Within r²SCAN, Rb2YNp3O12 (C2/m) is found to have a calculated band gap of 0.00 eV.
RbNpS2 (R-3m) was studied in r²SCAN+rVV10, where its calculated band gap equals 0.51 eV.
AgNiRhF6 (P42nm) was studied in HSE, where its calculated band gap equals 2.92 eV.
Cs3KMn2Br9 (P-3m1) was studied in r²SCAN+U+rVV10, where its calculated band gap equals 0.00 eV.
La2Tc2O9 (P-1) was studied in r²SCAN, where its calculated band gap equals 0.26 eV.
LiPTeO5 (P-1) was studied in r²SCAN, where its calculated band gap equals 4.33 eV.
BaZn(SO4)2 (P-3) was studied in HSE, where its calculated band gap equals 7.36 eV.
IrPt6Cu (I4/mmm) was studied in HSE, where its calculated band gap equals 0.00 eV.
Within r²SCAN, Sr2PbF8 (Cm) is found to have a calculated band gap of 3.04 eV.
melilite-type Na2ZnV2O7 was studied in HSE, where its calculated band gap equals 4.90 eV.
Within HSE, Sr8Rh3TiO16 (I-42m) is found to have a calculated band gap of 1.12 eV.
Within HSE, C8H10Cd2N4O10S (P-1) is found to have a calculated band gap of 5.19 eV.
ordered PdTe1.5Se0.5 (C2/m) was studied in HSE, where its calculated band gap equals 0.00 eV.
RbK2Gd(PO4)2 (P-3m1) was studied in HSE, where its calculated band gap equals 6.57 eV.
Mg2ZrPd (F-43m) was studied in r²SCAN, where its calculated band gap equals 0.00 eV.
Within HSE, CaCrZr2N4 (Cmcm) is found to have a calculated band gap of 0.00 eV.
CsNa2PuCl6 (R3) was studied in HSE, where its calculated band gap equals 3.71 eV.
Within HSE, Sr2CaO3 (Fddd) is found to have a calculated band gap of 4.89 eV.
LiTlSrBr4 (P21/m) was studied in HSE, where its calculated band gap equals 4.91 eV.
Li2AgInCl6 (R3) was studied in r²SCAN, where its calculated band gap equals 2.75 eV.
Within HSE, Pd4SnTe (Cmcm) is found to have a calculated band gap of 0.00 eV.
NaTlF4 (P3121) was studied in r²SCAN, where its calculated band gap equals 3.02 eV.
Experiment gives LaRu3Si2 (phase not stated) a band gap of 0 eV (a metal, no gap). LaRu3Si2 (P6/mmm) was studied in r²SCAN, where its calculated band gap equals 0.00 eV.
K2ZnGe2O6 (C2221) was studied in HSE, where its calculated band gap equals 4.80 eV.
CsFeScTe3 (P21/m) was studied in HSE, where its calculated band gap equals 1.01 eV.
CoFeAlS4 (P4122) was studied in HSE, where its calculated band gap equals 2.09 eV.
Li4HoEr3S8 (R-3m) was studied in HSE (remark: 4f levels left out), where its calculated band gap equals 2.91 eV.
K2AcReN4 (I-4) was studied in HSE, where its calculated band gap equals 2.76 eV.
Li2CeP2 (P-3m1) was studied in HSE, where its calculated band gap equals 1.45 eV.
C24H14 (P21/c) was studied in HSE, where its calculated band gap equals 1.29 eV.
Within r²SCAN+U, Li4Co3Sn3Sb2O16 (Cm) is found to have a calculated band gap of 1.23 eV.
Within r²SCAN, Sr3Ca12La (P4/mmm) is found to have a calculated band gap of 0.00 eV.